First-principles data

Crystal  Case  Functional  Remark  out-of-plane IR intensity per cell [km/mol]
NH2-functionalized (101) face of α-cristobalite SiO2 (4.9 groups/nm²)  band of the Si-N stretch of NH2 bonded to Si (mixed with the motion of the slab's own bonds; 7 modes per cell) at the reacting site before the step N-H* + HfCl4 → N-HfCl3* + HCl, cell covering 1.6 square nanometres  rev-vdW-DF2  not checked against measurements; one of several forms of this termination  310